Simulation summary

Within PBEsol, with HSE06's band energies, trigonal ordered BaSn2Te2.5Se0.5 (P-3m1, no. 164) (carriers: both) is found to have a best-axis electron mobility from a full-matrix-element calculation of 290 cm²/Vs, a basal-plane electron mobility (tetragonal, trigonal or hexagonal crystal) of 290 cm²/Vs, an electron mobility along [001] (tetragonal) or [0001] (trigonal or hexagonal) of 6 cm²/Vs, an electron weighted mobility μw (mobility × DOS mass^(3/2)) of 30 cm²/Vs, an electron momentum relaxation time of 23 fs and a magnitude of the Seebeck coefficient at an electron concentration of 10¹⁸ cm⁻³ in that model of 330 μV K⁻¹.
orthorhombic Zn2AsN3 (Cmc2_1, no. 36) (carriers: electrons) was studied in PBEsol, with HSE06's band energies, where its best-axis electron mobility from a full-matrix-element calculation equals 860 cm²/Vs, its electron weighted mobility μw (mobility × DOS mass^(3/2)) equals 86 cm²/Vs, its electron momentum relaxation time equals 100 fs, its magnitude of the Seebeck coefficient at an electron concentration of 10¹⁸ cm⁻³ in that model equals 260 μV K⁻¹, its relative contribution of acoustic phonons to the resistivity for conduction electrons, to the nearest 5 per cent equals 5 % and its n-type density-of-states effective mass from HSE06 bands equals 0.23 m0.
TlAgI2 (I4/mcm) (carriers: electrons) was studied in PBEsol, with HSE06's band energies, where its best-axis electron mobility from a full-matrix-element calculation equals 35 cm²/Vs, its basal-plane electron mobility (tetragonal, trigonal or hexagonal crystal) equals 30 cm²/Vs, its electron mobility along [001] (tetragonal) or [0001] (trigonal or hexagonal) equals 35 cm²/Vs, its electron weighted mobility μw (mobility × DOS mass^(3/2)) equals 11 cm²/Vs, its electron momentum relaxation time equals 9 fs and its magnitude of the Seebeck coefficient at an electron concentration of 10¹⁸ cm⁻³ in that model equals 420 μV K⁻¹.
orthorhombic TiO2 (Pmmn, no. 59) (carriers: both) was studied in PBEsol, with HSE06's band energies, where its best-axis electron mobility from a full-matrix-element calculation equals 37 cm²/Vs, its electron weighted mobility μw (mobility × DOS mass^(3/2)) equals 180 cm²/Vs, its electron momentum relaxation time equals 17 fs, its magnitude of the Seebeck coefficient at an electron concentration of 10¹⁸ cm⁻³ in that model equals 630 μV K⁻¹, its relative contribution of acoustic phonons to the resistivity for conduction electrons, to the nearest 5 per cent equals 5 % and its n-type density-of-states effective mass from HSE06 bands equals 5.02 m0.
Within PBEsol, with HSE06's band energies, rhombohedral KIrTe2 (R-3m, no. 166) (carriers: electrons) is found to have a best-axis electron mobility from a full-matrix-element calculation of 710 cm²/Vs, a basal-plane electron mobility (tetragonal, trigonal or hexagonal crystal) of 710 cm²/Vs, an electron mobility along [001] (tetragonal) or [0001] (trigonal or hexagonal) of 190 cm²/Vs, an electron weighted mobility μw (mobility × DOS mass^(3/2)) of 540 cm²/Vs, an electron momentum relaxation time of 91 fs and a magnitude of the Seebeck coefficient at an electron concentration of 10¹⁸ cm⁻³ in that model of 430 μV K⁻¹.
monoclinic BeP2 (P2_1/c, no. 14) (carriers: electrons) was studied in PBEsol, with HSE06's band energies, where its best-axis electron mobility from a full-matrix-element calculation equals 840 cm²/Vs, its electron weighted mobility μw (mobility × DOS mass^(3/2)) equals 480 cm²/Vs, its electron momentum relaxation time equals 120 fs, its magnitude of the Seebeck coefficient at an electron concentration of 10¹⁸ cm⁻³ in that model equals 440 μV K⁻¹, its relative contribution of acoustic phonons to the resistivity for conduction electrons, to the nearest 5 per cent equals 10 % and its n-type density-of-states effective mass from HSE06 bands equals 1.11 m0.
Within PBEsol, with HSE06's band energies, orthorhombic ScTeI (Pmmn, no. 59) (carriers: electrons) is found to have a best-axis electron mobility from a full-matrix-element calculation of 33 cm²/Vs, an electron weighted mobility μw (mobility × DOS mass^(3/2)) of 43 cm²/Vs, an electron momentum relaxation time of 11 fs, a magnitude of the Seebeck coefficient at an electron concentration of 10¹⁸ cm⁻³ in that model of 510 μV K⁻¹, a relative contribution of acoustic phonons to the resistivity for conduction electrons, to the nearest 5 per cent of 5 % and an n-type density-of-states effective mass from HSE06 bands of 1.46 m0.
cubic LiNbCoGa (F-43m, no. 216) (carriers: electrons) was studied in PBEsol, with HSE06's band energies, where its best-axis electron mobility from a full-matrix-element calculation equals 15 cm²/Vs, its electron weighted mobility μw (mobility × DOS mass^(3/2)) equals 180 cm²/Vs, its electron momentum relaxation time equals 24 fs, its magnitude of the Seebeck coefficient at an electron concentration of 10¹⁸ cm⁻³ in that model equals 660 μV K⁻¹, its relative contribution of acoustic phonons to the resistivity for conduction electrons, to the nearest 5 per cent equals 20 % and its n-type density-of-states effective mass from HSE06 bands equals 5.27 m0.
orthorhombic SnS (Pnma, no. 62) (carriers: electrons) was studied in PBEsol, with HSE06's band energies, where its best-axis electron mobility from a full-matrix-element calculation equals 210 cm²/Vs, its electron weighted mobility μw (mobility × DOS mass^(3/2)) equals 50 cm²/Vs, its electron momentum relaxation time equals 27 fs, its magnitude of the Seebeck coefficient at an electron concentration of 10¹⁸ cm⁻³ in that model equals 360 μV K⁻¹ and its n-type density-of-states effective mass from HSE06 bands equals 0.45 m0.
Within PBEsol, with HSE06's band energies, tetragonal Be2Si2C3 (I-4m2, no. 119) (carriers: electrons) is found to have a best-axis electron mobility from a full-matrix-element calculation of 1800 cm²/Vs, a basal-plane electron mobility (tetragonal, trigonal or hexagonal crystal) of 1500 cm²/Vs, an electron mobility along the c axis of 1800 cm²/Vs, an electron weighted mobility μw (mobility × DOS mass^(3/2)) of 620 cm²/Vs, an electron momentum relaxation time of 290 fs and a magnitude of the Seebeck coefficient at an electron concentration of 10¹⁸ cm⁻³ in that model of 360 μV K⁻¹.
Within PBEsol, with HSE06's band energies, trigonal Al4C3 (P-3m1, no. 164) (carriers: electrons) is found to have a best-axis electron mobility from a full-matrix-element calculation of 880 cm²/Vs, a basal-plane electron mobility (tetragonal, trigonal or hexagonal crystal) of 770 cm²/Vs, an electron mobility along [001] (tetragonal) or [0001] (trigonal or hexagonal) of 880 cm²/Vs, an electron weighted mobility μw (mobility × DOS mass^(3/2)) of 360 cm²/Vs, an electron momentum relaxation time of 120 fs and a magnitude of the Seebeck coefficient at an electron concentration of 10¹⁸ cm⁻³ in that model of 370 μV K⁻¹.
Within PBEsol, with HSE06's band energies, 3C-SiC (F-43m, no. 216) (carriers: electrons) is found to have a best-axis electron mobility from a full-matrix-element calculation of 2300 cm²/Vs, an electron weighted mobility μw (mobility × DOS mass^(3/2)) of 1200 cm²/Vs, an electron momentum relaxation time of 380 fs, a magnitude of the Seebeck coefficient at an electron concentration of 10¹⁸ cm⁻³ in that model of 390 μV K⁻¹, a relative contribution of acoustic phonons to the resistivity for conduction electrons, to the nearest 5 per cent of 50 % and an n-type density-of-states effective mass from HSE06 bands of 0.66 m0.